We ran HSE06 on Cu substituting for Au in TiAu2Al (space group Fm-3m) (1 in 16) and found that its substitution energy is 0.32 eV.

When a neutral Au-on-Cu antisite (next to 1 Au and 11 Cu) in AuCu4 (space group Immm) (35-atom cell, Cu-rich) is calculated with BEEF-vdW (remark: doubtful: it includes the strain energy of another functional's geometry), the formation energy E_f is 0.22 eV.

When a (0 1 0) slab of Sr2CeO4 (distrontium cerate) (space group Pbam) (10.3 Å thick film) is calculated with HISS+SOC, the calculated E_g^dir is 4.765 eV.

We ran PET-OMat-S (machine-learned potential) on YAgS2 (space group P3m1) and found that its C44 is 6.78 GPa, its ν_H is 0.377, its polycrystalline P-wave velocity is 4.213 km s⁻¹, its polycrystalline shear wave velocity is 1.873 km s⁻¹ and its Debye temperature from elastic wave velocities is 219.7 K.

When TaN (space group P-62m) is calculated with M06-SX, the near-Fermi-level density of states (DOS, window half-width ≈ 0.4 eV) is 0.059 states/eV per atom.

We ran PBEsol on a neutral Zn vacancy (next to 4 Ni and 8 Zn) in NiAuZn6 (space group P4/mmm) (32-atom cell) and found that its near-Fermi-level density of states (DOS, window half-width ≈ 0.4 eV) is 0.288 states/eV per atom.

When the Sc3RhAl3Si2(10-10) surface (space group P-62m) (17.1 Å thick film) is calculated with r²SCAN+rVV10, the near-Fermi-level density of states (DOS, window half-width ≈ 0.2 eV) is 0.341 states/eV per atom.

When K2CaSn2S4 (space group C2/m) is calculated with SevenNet-l3i5 (machine-learned potential) (remark: without LO-TO splitting), the highest optical phonon frequency at Γ is 292 1/cm.

When AgCrTe2 (space group R-3m) is calculated with PBEsol, the min. optical phonon freq. at Γ (imag. as negative) is 43.67 1/cm.

When MgLa2Ir4Si3 (space group C222) is calculated with SG4, the near-Fermi-level density of states (DOS, window half-width ≈ 0.4 eV) is 0.535 states/eV per atom.

We ran r²SCAN on neutral Ge_i in BaAuGe (space group P6_3/mmc) (24-atom simulation cell) and found that its near-Fermi-level density of states (DOS, window half-width ≈ 0.4 eV) is 0.453 states/eV per atom.

We ran PBEsol on PrZnSbO (space group P4/nmm) and found that its maximum atom-resolved spin moment is 1.877 μB.

We ran PBEsol on the (100) surface of CaPd4Bi2 (space group P42/mnm) (12.0 Å film) and found that its surface energy γ is 0.84 J m⁻².

We ran PBEsol on the (10-10) surface of K2MnGeF6 (space group R-3) (5.2 Å film) and found that its ionization energy is 3.02 eV.

When Pb_Ga (5-fold site) in ordered CaZn2Ga1.5Al0.5 (space group C222) (site fraction 1/9) is calculated with PET-MAD-S 1.6 (machine-learned potential), the substitution energy is 0.55 eV.

When In substituting for Cu (site 1 of 2) in Cu3AsS4 (space group I-42m) (1 in 12) is calculated with HSE06 (remark: doubtful: the run may have ended in a false, metastable or unconverged electronic or spin state), the near-Fermi-level density of states (DOS, window half-width ≈ 0.4 eV) is 0.151 states/eV per atom.

When a neutral Si vacancy in OsSi (space group Pm-3m) (32-atom cell) is calculated with r²SCAN, the average outward breathing displacement of the defect's nearest neighbours is 0.053 Å and the maximum change in position of a host atom is 0.088 Å.

We ran MS0 on Sn_As (site 1 of 4) in ordered In2.5Al0.5NAs2 (space group P3m1) (site fraction 1/12) and found that its near-Fermi-level density of states (DOS, window half-width ≈ 0.4 eV) is 0.128 states/eV per atom.

We ran HISS on the YCu4Al2(1 0 1) surface (space group I4/mmm) (11.9 Å thick film) (remark: doubtful) and found that its E_vac − E_F is 4.71 eV.

When Pt5PdZn4 (space group P4/mmm) is calculated with PET-OMat-S (machine-learned potential) (remark: without LO-TO splitting), the highest optical phonon frequency at Γ is 209 1/cm.

We ran GAM on In_Mg (site 4 of 4) in ordered MgSe0.5Te0.5 (space group Cm) (site fraction 1/16) (remark: doubtful: it includes the strain energy of another functional's geometry) and found that its substitution energy is 1.42 eV.

We ran PBEsol on Pd8CuGe2 (space group Immm) and found that its calculated band gap is 0.00 eV.

When a neutral Al-on-B antisite (site 2 of 2) in CaAlB3O7 (space group Cmme) (48-atom cell) is calculated with HSE06, the calculated largest gap near E_F is 7.048 eV and the calculated energy of the lowest unoccupied state relative to the highest occupied state is 7.048 eV.

We ran r²SCAN+rVV10 on neutral V_In in LiCuIn2Se4 (space group I-42m) (32-atom cell, chemical potentials of the pure elements) and found that its formation energy E_f is 3.95 eV.